According to r²SCAN, the La adatom on Si-terminated ThSi2-type LaSi2(101) (top atoms shifted to the lowest form found in the cut's own cell) (remark: this method missed its lab check on pure metals' adatoms; its lowest form is La on Si's site plus Si adatom; a lower path may exist; uses lower magnetic states in which it wasn't relaxed; this form of the face wouldn't be stable in equilibrium) has a diffusion barrier E_m along [010] of 0.94 eV, a Q_∥ (E_f + E_m) for diffusion parallel to [010], stoichiometric crystal at 300 °C of 2.07 eV, an E_TS − E(unreconstructed defect) for migration along [010] of 0.50 eV, an activation energy for migration across [010] of 1.22 eV, an Arrhenius activation energy for diffusion (formation + migration) at right angles to [010], stoichiometric material at 300 °C of 2.36 eV and a diffusion barrier across [010] measured from the lowest-energy metastable state on the pathway of 0.79 eV.
According to r2SCAN+rVV10, HfO₂:Ba (Pca2₁, 6.25% cation-site substitution, 3.12% of O sites vacant for charge balance) (clamped to the polar phase's (001) plane at +2% biaxial strain, in its own lowest orientation, one quasi-random Hf30Ba2O62 cell) has an effective CN of Ba of 6.7, an average bond length l_av of Ba of 2.615 angstrom, an effective CN of Hf of 6.4, an average bond length l_av of Hf of 2.129 angstrom, an effective CN of O of 3.2 and an average bond length l_av of O of 2.130 angstrom.
According to HSE06 ΔSCF on r2SCAN+rVV10 geometries, a C atom (in C5H16NSi, which has no bond to the surface; bonded to 3 H and N; one of 2 alike) of reacted SiMe3(NMe2) (turned into C5H16NSi (with H from the slab, with no bond to the surface)) on GaAs(100)-(2×2), ending in As dimers with one H each (coverage 0.78 per nm²) (remark: its lab check passed, but had no case like this; other products may be lower) has a BE(C 1s) relative to E_vac of the surface prior to adsorption (single-line experimental calibration) of 291.82 eV.
According to rev-vdW-DF2, the reaction Ni(CH2CHCH2)2* → Ni(CH2CHCH2)(CH2CCH2)* + H* on Ni-terminated δ-Ni2Si(100) (axes b < a < c) precovered with 13.4 Si per nm² (1.05 nm² cell) (remark: this method missed its lab check on clean surfaces' barriers; the barrier may be far too high, as the path may not begin at the reactant's lowest pose; the surface itself rearranges; the clean surface was searched harder than the layer; DFT didn't follow the whole path; it binds differently on the clean surface) has a coverage-induced shift of the transition-state energy from its clean-surface value, both relative to the gas phase of 0.76 eV.
At the HSE level, Re on the Ti site in rutile TiO₂ (P4₂/mnm) (charge 0, spin 3/2, about D2h symmetry, nucleus: O with 3 Ti at 1.92 to 2.00 Å, 4.62 Å from the atom with the most spin, mean of 4 alike) shows an isotropic ¹⁷O hyperfine constant A_iso of -0.18 MHz, an A_dip(¹⁷O) (A∥ = A_iso + 2A_dip) of -0.16 MHz, a ∫(ρ↑ − ρ↓) dV over the atom's Voronoi cell of 0.001 electrons and a p contribution to the site's PAW-sphere spin magnetisation of 0.001 electrons.
At the r²SCAN level, an In atom (bonded to 6 O; 2.98 Å from the defect) at interstitial H (charge +1; as a hydroxyl; nearest metals Zn at 2.3 Å, Zn at 2.5 Å, Ga at 2.7 Å, Ga at 3.0 Å and In at 3.0 Å) in a-InGaZnO₄ (cooling rate 270 K/ps) (remark: such values missed their lab check, which had only other elements; a learned potential made the glass) shows a ¹¹⁵In quadrupolar coupling constant C_Q of -175 MHz and a quadrupole asymmetry parameter η of 0.32.
At the B3LYP-D4/C-PCM level, the transition state in the aqueous cleavage of the Al-O bond of [Al(OH)3-OSi(OH)3]⁻ (a cluster model of a silicate of Al) by water (3 further explicit waters, in pure water, hydrolysis; at this point: Al-O breaks) shows a r(Al–O_leaving) of 2.275 angstrom and an abs(ν_imag) of 96 cm⁻¹.
At the LC-ωPBE-D3(BJ)/SMD//B3LYP-D4 level, the aqueous reaction WO₂(OH)-NHWO₂OH + F⁻ (W–N cleavage, cluster model of an oxidized W nitride surface) (3 further explicit waters, etchant at 1 mol/L, a path on which the metal first binds the new group) (remark: this method missed its lab check; the change with temperature is unreliable; the metal has fewer neighbors than in many solids, so may react far more easily than its film; the metal may hold too few waters; ωB97M-V's barriers on metals are below measured ones; forms with a further bridge, which can be much lower, were left out) shows a log10 of the per-bond transition state theory rate in s⁻¹ at 80 °C in 1 M etchant of 7.9.
According to binary-encounter-Bethe (BEB) theory on Hartree-Fock orbitals with an ωB97M-V threshold, gaseous SbCl3(thf) (name: trichloro(tetrahydrofuran)antimony) (remark: not checked against measurements) has a total electron-impact ionization cross section Q_ion(70 eV) of 23.9 Å², a total electron-impact ionization cross section Q_ion(100 eV) of 23.2 Å², a total electron-impact ionization cross section Q_ion(200 eV) of 18.3 Å², a total electron-impact ionization cross section Q_ion(500 eV) of 10.6 Å² and a total electron-impact ionization cross section Q_ion(1000 eV) of 6.42 Å².
At the r2SCAN+rVV10 level, the etch step (*O)SiF3 + CF4(g) → *OCF3 + SiF4(g) (CF4 breaking the last Si-O back bond; once the site has reacted with 1 HF) on α-quartz SiO2(0001) with 9.7 F per nm² (1.44 nm² cell) shows a length of the newly formed O–C bond in the product of 1.33 angstrom.
At the RPBE at r2SCAN's lattice level, a pair made of P on the Si site and B on the Ge site in zinc-blende SiGe (an ordered alloy, charge 0, C3v symmetry) shows a defect bond length d_P-B from a single-k-point calculation in the 64-site supercell of 2.070 angstrom.
According to rev-vdW-DF2, N atom adsorbed on Ru(0001) at a CH₃ precoverage of 5.9 nm⁻² (1.02 nm² cell) has an adsorbate net charge from Bader charge analysis of -0.89 e, an adsorption-induced work function shift Δφ of 0.34 eV and a wavenumber of the stiffest harmonic adsorbate mode of 554 cm⁻¹.
At the r²SCAN level, a freestanding 1.01-nm-diameter nanowire oriented along the [100] direction of TaC (Fm3̄m) (32 atoms per repeat, as Ta16C16, 300 K, current along the wire) (remark: not checked against measurements) shows a G_ball (ΔE_F = -0.2 eV) of 8.55 G₀, a G_ball (ΔE_F = -0.1 eV) of 8.77 G₀, a G_ball (ΔE_F = +0.1 eV) of 9.97 G₀ and a G_ball (ΔE_F = +0.2 eV) of 9.58 G₀.
At the DD-r2SCAN level, a pair made of Li on the Al site and Ge on the Al site in wurtzite AlN (in its lowest form at each charge) (remark: not checked against measurements) shows an algebraically smallest eigenvalue of P_ij, the elastic dipole tensor, in the 0 charge state (positive if the crystal expands) of 2.5 eV, a P_2 (q = 0), elastic dipole tensor eigenvalue with P_1 ≤ P_2 ≤ P_3 (positive for expansion) of 6.1 eV and a P_1 in the 0 charge state (elastic dipole principal values ordered P_1 ≥ P_2 ≥ P_3, positive for dilatation of the crystal) of 6.3 eV.
According to RPBE//r2SCAN+rVV10, the etch step (*N)2(*NH)Sn(NH2) + HF(g) + H2O(g) → (*N)2(*NH)SnF + H2O(g) + NH3(g) (HF replacing NH2, with H2O as the proton's relay; Sn in place of the reacting Si atom) on (0001) surface of β-Si₃N₄ terminated by NH₂ (6.0 nm⁻²) and NH (6.0 nm⁻²) (1.50 nm² cell) (remark: not checked against measurements; a proton is already shared or passed in the adsorbed state) has a pre-reaction coadsorption energy of the two molecules (negative values indicate binding) of -0.72 eV.
According to GGA-PBEsol, an anatase-type TiO₂–SiO₂ superlattice with (001) stacking (2 and 1 cation planes in turn, stress-free, space group C2/c, the ideal anatase cell's axes a ≤ b, single domain at 0 K and fixed strain) (remark: the same calculation in r2SCAN+rVV10 missed its lab check) has a secant permittivity along the layer normal between ±1 MV/cm of 13.2, an electric-field-induced polarisation along the stacking direction at 1 MV/cm of 1.08 μC/cm² and an energy storage density (ESD) for a cross-plane field of 1 MV/cm of 0.54 J/cm³.
According to PBEsol ΔSCF on r2SCAN+rVV10 geometries, a C atom (bonded to H and 2 C) of intact adsorbed acetylacetone (enol) on hydroxylated monoclinic HfO2(001), with 7.6 bridging OH per nm² (coverage 0.95 per nm²) (remark: not checked against measurements; at best metastable, as a reacted form is lower) has a BE(C 1s) − BE(C 1s of C bonded to H and 2 C in Hacac gas) of -0.41 eV.
At the PBEsol + Landauer transport level, the Σ9(221)[11̄0] STGB in CsCl-type RuAl with Mn substituted for Ru (3.75 solute atoms per nm²) (remark: the same calculation in r2SCAN missed its lab check on pure metals' clean boundaries; what a magnetic solute adds depends strongly on the functional; may not be converged) shows an impurity-induced excess boundary resistance (resistance × area) of 0.396 fΩ m², an area-normalized resistance of 1.21 fΩ m², a 1 − T̄ (T̄ = mean electron transmission probability) of 62.6 % and an area-normalized Landauer conductance of 0.5154 ×10¹⁵ S/m².
According to r2SCAN ΔSCF on r2SCAN+rVV10 geometries, a surface Al atom (bonded to 3 O, and to O of the adsorbate; 1.5 Å below the adsorbate-free surface's top heavy atom) beside intact adsorbed Ti(OiPr)4 on non-crystalline Al₂O₃ carrying 7.2 OH per nm² of surface (coverage 0.45 per nm²) (remark: its lab check passed, but had no case like this; one small patch, and a learned potential made the glass; the surface is metastable, as it has a lower form; its calibration, in a metal, may not carry over; a bond of the surface opens) has a BE(Al 2p3/2) relative to E_vac of the surface prior to adsorption (single-line experimental calibration) of 79.56 eV.
At the r²SCAN level, a Ga atom (bonded to 5 O; 2.52 Å from the defect) at an O vacancy (charge +2; the missing O was bonded to 3 In and 1 Ga; nearest metals In at 2.3 Å, In at 2.3 Å, Ga at 2.5 Å, In at 2.9 Å and Ga at 3.6 Å) in amorphous In-Ga-O with In:Ga = 1:2 (remark: not checked against measurements; a learned potential made the glass; includes a lasting rearrangement of the glass; without the cell's charged background, about 0.2 eV higher per unit of positive charge; with the core hole its sign may differ) shows an initial-state contribution to the Ga 1s binding energy shift from the average over Ga atoms in the defect-free film of -0.09 eV and an initial-state Ga 1s core-level shift (CLS) from the same atom's binding energy in the pristine structure of 0.12 eV.
According to transition-state theory on r2SCAN+rVV10, the etch step (*Ge)3GeBr + NH3(g) → (*Ge)3Ge(NH2) + HBr(g) (NH3 replacing Br) on Ge(111) with one Br on each top Ge atom (1.25 nm² cell) (remark: this method missed its lab check on barriers; a higher saddle may lie on the way; other bonds change too) has a log10 of the rate per vacant site in s⁻¹ for barrier crossing from the gas phase, 1 Torr and 25 °C of -14.3, a log10 of the rate per vacant site in s⁻¹ for barrier crossing from the gas phase, 1 Torr and 250 °C of -7.7, a log10 of the rate per vacant site in s⁻¹ for barrier crossing from the gas phase, 1 Torr and 600 °C of -4.0 and a log10 of the rate constant (s⁻¹) from the adsorbed state at 25 °C of -7.8.
According to ωB97X-D3(BJ), the gas-phase ligand exchange NiCl2 + AlH(CH3)2 → NiHCl + Al(CH3)2Cl has a length of the newly formed Ni–H bond in the first product of 1.52 angstrom, a Ni–H Mayer bond order in the first product (new bond) of 0.96, a Ni Hirshfeld charge (first product) of 0.42 e, a distance between the newly bonded Al and Cl atoms in the second product of 2.11 angstrom, a Mayer's bond order for the new aluminum-chlorine bond in the second-listed product of 1.14 and a net charge on Al in the second product from Hirshfeld population analysis of 0.58 e.
At the HSE06 on r2SCAN geometries level, an O atom (bonded to 3 In and 1 Ga; 2.66 Å from the defect) at an O vacancy holding one H (charge +1; as H on metal; the missing O was bonded to 2 In and 2 Ga; nearest metals Ga at 1.9 Å, In at 2.3 Å, Ga at 2.4 Å, In at 2.5 Å and Ga at 3.4 Å) in amorphous In-Ga-O with In:Ga = 3:1 (remark: such values missed their lab check; a learned potential made the glass; the structure isn't a minimum in HSE06; includes a lasting rearrangement of the glass) shows a ¹⁷O quadrupole coupling C_Q (eQV_zz/h) of -4.16 MHz.
At the LAK on r2SCAN geometries level, an O atom (bonded to 1 In, 1 Ga and 1 Zn; 2.01 Å from the defect) at an O vacancy (charge +2; the missing O was bonded to 3 In; nearest metals In at 2.2 Å, In at 2.4 Å, In at 2.7 Å, Ga at 2.8 Å and Zn at 3.3 Å) in amorphous In-Ga-Zn oxide (In:Ga:Zn = 2:3:1) (remark: such values missed their lab check; a learned potential made the glass; the sign means little, as η is near 1) shows a ¹⁷O quadrupole coupling C_Q (eQV_zz/h) of 3.18 MHz.